Simulation summary

| Formula | Space group | System | Theory | Remark | Result |
|---|---|---|---|---|---|
| CdGe2P4Pb | I-4 | - | HSE | - | density of states within about 0.4 eV of the Fermi level 0.078 states/eV per atom; highest zone-centre vibration of the computed cell 377.0 cm⁻¹ |
| ordered HfZrCo2Zn0.5Cd0.5 | C2 | - | r²SCAN | - | density of states within about 0.4 eV of the Fermi level 0.818 states/eV per atom; highest zone-centre vibration of the computed cell 248.8 cm⁻¹; energy of mixing from HfZrCo2Zn and HfZrCo2Cd in the Imm2 structure 1.221 meV/atom |
| AgCo4ZnZr4 | C2/m | - | AM05 | - | density of states within about 0.4 eV of the Fermi level 0.945 states/eV per atom |
| Fe3CoSn8 | P422 | - | HSEsol | doubtful: the cell isn't fully relaxed | density of states within about 0.4 eV of the Fermi level 0.329 states/eV per atom; spin polarisation near the Fermi level -5.33 %; largest spin moment on one atom 3.109 μB |
| AgAl2CuTa2 | C2/m | - | r²SCAN | - | density of states within about 0.4 eV of the Fermi level 0.519 states/eV per atom; highest zone-centre vibration of the computed cell 491.1 cm⁻¹; energy of mixing from TaCuAl and TaAgAl in the Imma structure 10.01 meV/atom |
| CRh3Sm | Pm-3m | - | r²SCAN | doubtful: the cell isn't fully relaxed | density of states within about 0.4 eV of the Fermi level 1.132 states/eV per atom; spin polarisation near the Fermi level 72.30 %; largest spin moment on one atom 5.328 μB |
| Cl6CsCuPdRb | I-4m2 | - | LDA | - | density of states within about 0.4 eV of the Fermi level 0.249 states/eV per atom |
| Cr2V3W7 | Immm | +1.2% (100) biaxial strain | GGA-PBEsol | - | density of states within about 0.4 eV of the Fermi level 0.525 states/eV per atom; energy relative to the unstrained cell 5.708 meV/atom; mean in-plane stress, positive in tension 5.228 GPa |